Calculated properties

According to r2SCAN+rVV10, Nb4MoS10 in R3m has an elastic constant (C11) of 190 GPa, an elastic constant (C12) of 71.1 GPa, an elastic constant (C13) of 9.9 GPa, an elastic constant (C33) of 48.3 GPa, an elastic constant (C44) of 11.8 GPa and an elastic constant (C14) of -2.6 GPa. According to r2SCAN+U, MnCrF5 in C2/c, monoclinic has an elastic constant (C11) of 203 GPa, an elastic constant (C12) of 21.0 GPa, an elastic constant (C13) of 72.0 GPa, an elastic constant (C22) of 156 GPa, an elastic constant (C23) of 50.7 GPa and an elastic constant (C33) of 148 GPa. At the r2SCAN+U level, Ni(VO)2(PO4)2 in P2_1/c, monoclinic shows an elastic constant (C11) of 289 GPa, an elastic constant (C12) of 78.0 GPa, an elastic constant (C13) of 69.8 GPa, an elastic constant (C22) of 185 GPa, an elastic constant (C23) of 69.4 GPa and an elastic constant (C33) of 128 GPa. According to r²SCAN, ScMnSi2 in Pbam, orthorhombic has an elastic constant (C11) of 204 GPa, an elastic constant (C12) of 16.9 GPa, an elastic constant (C13) of 57.9 GPa, an elastic constant (C22) of 219 GPa, an elastic constant (C23) of 57.6 GPa and an elastic constant (C33) of 291 GPa. At the r²SCAN level, Zr2MnCoIr2Al2 in P-4m2 shows an elastic constant (C11) of 281 GPa, an elastic constant (C12) of 87.3 GPa, an elastic constant (C13) of 143 GPa, an elastic constant (C33) of 216 GPa, an elastic constant (C44) of 101 GPa and an elastic constant (C66) of 51.5 GPa. According to r2SCAN+U, CuCoTeO6 in Pc, monoclinic has an elastic constant (C11) of 253 GPa, an elastic constant (C12) of 178 GPa, an elastic constant (C13) of 122 GPa, an elastic constant (C22) of 257 GPa, an elastic constant (C23) of 128 GPa and an elastic constant (C33) of 456 GPa. According to r2SCAN+rVV10, Mn2GeSe4 in I-4 has an elastic constant (C11) of 58.5 GPa, an elastic constant (C12) of 40.0 GPa, an elastic constant (C13) of 28.0 GPa, an elastic constant (C33) of 48.7 GPa, an elastic constant (C44) of 22.1 GPa and an elastic constant (C66) of 31.3 GPa. At the r²SCAN level, CuCr2Se4 in Fd-3m, cubic shows an elastic constant (C11) of 120 GPa, an elastic constant (C12) of 60.5 GPa and an elastic constant (C44) of 32.3 GPa.